First-principles data

* Ru(CH₂CHCHCH₂)* → Ru(CH₂CHCCH₂)* + H* on Ru(101̄5): rev-vdW-DF2 C-H distance in the transition state (breaking bond) 1.54 Å, magnitude of the transition state's imaginary frequency (rigid slab) 795 cm-1, net Bader charge on the adsorbate in the transition state -0.36 e, zero-point correction to the forward barrier -0.18 eV
* alpha-Ta2C in P-3m1, r2SCAN structure: r2SCAN + spin-orbit coupling mean Fermi velocity 5.56 ×10⁵ m/s
* amorphous SiO2 with 4.1 OH per nm², band of the symmetric Si-O stretch of O bonded to C and Si (mixed with the skeletal bend at Si bonded to C and three O; one mode per cell) at the reacting site after the step O-H* + SiPh(OMe)3 → O-SiPh(OMe)2* + MeOH, 1.5 nm² cell: rev-vdW-DF2 (remark: not checked against measurements; one small patch, and a learned potential made the glass; the product may have lower forms) infrared intensity (per cell, field normal to the surface) 3.2 km/mol
* Ga-Zn-O in the amorphous phase (Ga:Zn at. ratio 1:1), O atom (neighbours Ga at 1.85 Å (which has 4 O), Ga at 1.87 Å (3 O), Zn at 1.95 Å (4 O); 1.81 Å from the defect) at an O vacancy holding one H (charge -1; as H on metal; the missing O was bonded to 2 Ga and 1 Zn; nearest metals Ga at 1.9 Å, Zn at 1.9 Å, Ga at 2.4 Å, Zn at 3.2 Å and Ga at 3.3 Å): r2SCAN ΔSCF (remark: not checked against measurements; a learned potential made the glass; metals trap two of the electrons, and in HSE06 such forms are almost never as stable as charge +1; without the cell's charged background, about 0.2 eV higher per unit of positive charge) core-level O 1s binding-energy shift (relative to its element's mean in the defect-free film) -0.34 eV
* hydroxyl-covered monoclinic HfO₂(1̄11) with OH densities of 2.3 nm⁻² (terminal) and 2.3 nm⁻² (bridging), O atom (bonded to C, and to Hf of the surface) of intact adsorbed EtCOOH, at a coverage of 0.76/nm²: r2SCAN on r2SCAN+rVV10 geometries (remark: at best metastable, as a reacted form is lower) Bader charge of O (ground state) -1.27 e, Bader charge of O (with the core hole, counting its charge) -0.74 e, adsorbate's gain of Bader electrons with the core hole (which overstates the charge transfer) 0.16
* the gas-phase protolysis MoO2Br2 + H2O2 → MoO2(OOH)Br + HBr: transition-state theory with Eckart tunneling on CCSD(T)//ωB97X-D3(BJ) (remark: the same calculation in ωB97M-V missed its lab check on rates; its basis overbinds saddles with such heavy atoms, so the barrier is probably too low) log10 of the rate constant in cm³ molecule⁻¹ s⁻¹ (100 °C, high-pressure limit) -20.7, log10 of the rate constant in cm³ molecule⁻¹ s⁻¹ (200 °C, high-pressure limit) -19.4, log10 of the rate constant in cm³ molecule⁻¹ s⁻¹ (300 °C, high-pressure limit) -18.6, log10 of the rate constant in cm³ molecule⁻¹ s⁻¹ (400 °C, high-pressure limit) -18.0
* amorphous In-Ga-Zn oxide (In:Ga:Zn = 1:1:2), Ga atom (bonded to 4 O; 2.88 Å from the defect) at interstitial H (charge -1; as H on metal; nearest metals Zn at 1.7 Å, In at 1.9 Å, Ga at 2.9 Å, Zn at 3.4 Å and Zn at 3.5 Å): DFT (r2SCAN) (remark: not checked against measurements; a learned potential made the glass; usually not the lowest form at this charge; without the cell's charged background, about 0.2 eV higher per unit of positive charge; with the core hole its sign may differ) initial-state Ga 1s binding-energy shift (relative to its element's mean in the defect-free film) 0.09 eV, initial-state Ga 1s binding-energy shift (relative to the same atom without the defect) 0.45 eV
* Al/Nb co-substituted Pca2₁ HfO₂ (Al on 6.25% of cation sites, Nb on 6.25% of cation sites), no applied stress, one quasirandom Hf₂₈Al₂Nb₂O₆₄ supercell, lowest-energy route found for polarity inversion of 32 f.u., path unconstrained: DFT (r2SCAN) (remark: not checked against measurements) switching barrier 30.9 meV per formula unit
* a-InGaZnO₄ (low density, 5.53 g/cc), O atom (bonded to 2 In, 1 Ga and 1 Zn at 1.84 to 2.45 Å), melt-quench model no. 5, without defects: r2SCAN with semicore states (remark: such values missed their lab check; a learned potential made the glass) quadrupole coupling C_Q of ¹⁷O 3.47 MHz
* zinc-blende InAs in F-43m, Te on As's site, charge +1, no free-carrier scattering, 1e20 defects/cm³: HSE06 (partly with r2SCAN force constants) + T-matrix and Boltzmann transport (remark: the same calculation in r2SCAN missed its lab check on dopants that give free carriers; the defect's scattering is probably a little low) lattice thermal conductivity at 300 K (with only the defect's force-constant change) 22.0 W/(m K)
* L10 TiGa in P4/mmm, structure optimized with r2SCAN: DFT (r2SCAN) product ρλ of resistivity and mean free path (constant mean free path, along a) 8.87 ×10⁻¹⁶ Ω m², product ρλ of resistivity and mean free path (constant mean free path, along c) 12.6 ×10⁻¹⁶ Ω m², product ρλ of resistivity and mean free path (constant mean free path, from the conductivity's mean over directions) 9.84 ×10⁻¹⁶ Ω m²
* tungsten silicide (WSi₂) in I4/mmm, free-standing (110) slab, 1.82 nm thick,, 8-layer slab at 300 K, current in the [11̄0] direction: DFT (r2SCAN) (remark: not checked against measurements) ballistic conductance per width (Fermi level shifted by -0.2 eV) 7.95 G₀/nm, ballistic conductance per width (Fermi level shifted by -0.1 eV) 6.66 G₀/nm, ballistic conductance per width (Fermi level shifted by +0.1 eV) 8.45 G₀/nm, ballistic conductance per width (Fermi level shifted by +0.2 eV) 8.41 G₀/nm
* amorphous InGaZnO_x (In/Ga/Zn molar ratio 3/1/2), O atom (bonded to 1 In, 2 Ga and 1 Zn at 1.89 to 2.14 Å), melt-quench model no. 6, without defects: LAK on r2SCAN geometries (remark: such values missed their lab check; a learned potential made the glass) quadrupole coupling C_Q of ¹⁷O -2.02 MHz
* gaseous tert-butylamine (tBuNH2), N atom (bonded to 2 H and C), isolated molecule: r2SCAN on r2SCAN+rVV10 geometries Bader charge of N (ground state) -1.12 e, Bader charge of N (with the core hole, counting its charge) -1.16 e
* thermal ALD of TaSi₂ on Si-terminated TaSi₂(101̄2) using Ta((CH₃)₃CN)(N(CH₃)₂)3 followed by Si₃H₈, doses: 10 Pa for 2 s then 100 Pa for 10 s, with 5 s purges: a mean-field microkinetic model on RPBE//rev-vdW-DF2 (worse than guessing on published processes) (remark: this model missed its lab check; growth from the precursor alone may be false; the model has no sink for the precursor's carbon, so any that stays limits growth; saturation is unsure, as dense layers rebuild the surface; no growth of TaSi2; that may be false, as this functional puts deposition too far uphill) net Si growth per cycle (400 °C) 0.00 atoms/nm², net Ta growth per cycle (400 °C) 0.00 atoms/nm²
* the aqueous oxidation of the Si-B bond of Si(OH)3-BH3⁻ (a cluster model of boron-doped silicon) by peracetic acid, 3 further explicit waters, etchant at 1 mol/L, one-step oxidation: ωB97M-V/C-PCM//B3LYP-D4 (remark: this method missed its lab check; the change with temperature is unreliable) log10 of the Eyring rate per bond in s⁻¹ (80 °C, 1 mol/L of etchant) -4.1
* Al(N(CH₃)₂)F₂ adsorbed at the (110) face of Al₃Ti with Al termination: rev-vdW-DF2 shortest bond from adsorbate Al to surface Ti 2.79 Å, shortest bond from adsorbate Al to surface Al 2.82 Å, shortest bond from adsorbate N to surface Al 2.01 Å, shortest bond from adsorbate F to surface Al 1.89 Å, Al-N bond length within the adsorbate 1.97 Å, C-N bond length within the adsorbate 1.48 Å
* amorphous InGaZnO_x (In/Ga/Zn molar ratio 3/1/1), Ga atom (bonded to 4 O; 3.43 Å from the defect) at an O vacancy (charge 0; the missing O was bonded to 2 In and 1 Zn; nearest metals In at 2.0 Å, Zn at 2.1 Å, In at 2.6 Å, In at 2.7 Å and Ga at 3.4 Å): DFT (r2SCAN) (remark: such values missed their lab check; a learned potential made the glass; it may ionize in a larger cell) quadrupole coupling C_Q of ⁷¹Ga 24.7 MHz, field-gradient asymmetry η 0.33
* ferroelectric orthorhombic phase of HfO₂ with 12.5% Ce on cation sites, the dopants filling neighbouring cation layers perpendicular to [010] one after another, uniform P → −P switching, polar ↔ spacer layer conversion, unstressed Hf₂₈Ce₄O₆₄ cell: DFT (r2SCAN) (remark: not checked against measurements; another path to the same state is lower) switching barrier 46.6 meV per formula unit
* AlMe2Cl adsorbed on Si(100)-(2×1), with one NH2 and one H on each dimer, and every NH2 on the same side of the row, molecular adsorption, coverage 0.85 nm⁻²: RPA+rSE@PBEsol//r2SCAN+rVV10 (remark: not checked against measurements; counts from the monomer, though the vapour can be largely dimers) adsorption energy (negative if bound) -1.63 eV
* Si–H bond-breaking reaction of silicon with H₃PO₄ in aqueous media (cluster model: SiH(SiH₃)₂–H), 3 extra explicit H2O, [etchant] = 1 M, direct route, no adduct: ωB97M-V/SMD//B3LYP-D4 (remark: this method missed its lab check) electronic energy of the reactant complex relative to the separated reactants -27.8 kJ/mol, electronic energy of the transition state relative to the separated reactants (Si-O forms, Si-H breaks and 2 H transfers) 65.3 kJ/mol, electronic energy of the product complex relative to the separated reactants -57.1 kJ/mol
* hydrogen-terminated Si(001)-2×1 surface with one carbon atom just beneath the reaction site, reaction H* + H* → H2(g) (recombinative desorption) at the two atoms of one dimer (Si-H and Si-H), cell cross-section 2.36 nm² parallel to the surface: HSE06-D3(BJ)//r2SCAN+rVV10 with a ωB97M-V cluster correction (remark: r2SCAN+rVV10 missed its lab check on barriers) activation barrier 2.84 eV, reverse barrier (from the adsorbed products) 0.58 eV
* amorphous InGaZnO_x (In/Ga/Zn molar ratio 2/1/2), O atom (bonded to 1 In and 3 Zn at 1.95 to 2.20 Å), melt-quench model no. 3, without defects: r2SCAN with semicore states (remark: such values missed their lab check; a learned potential made the glass; the sign means little, as η is near 1) quadrupole coupling C_Q of ¹⁷O 1.86 MHz
* Si0.5Ge0.5(100)-(2×1), with one Cl on each dimer atom, etch step (*Ge)(*Si)GeCl2 + HCl(g) → (*Si)GeCl3 + *GeH (HCl breaking the Ge-Ge back bond; once the site has reacted with 1 Cl2), at the Ge that starts bonded to Cl at 2.18, Cl at 2.27, Si at 2.44 and Ge at 2.52 Å, whose 2.52 Å bond breaks, 1.22 nm² cell: r2SCAN+rVV10 (remark: this method missed its lab check on barriers; includes the strain of a crowded layer; one random arrangement of the alloy) activation barrier (from the adsorbed state) 1.49 eV, transition-state energy (relative to the separated reactants) 1.32 eV, reverse barrier 1.69 eV, overall barrier (largest rise from any state to a later one) 1.49 eV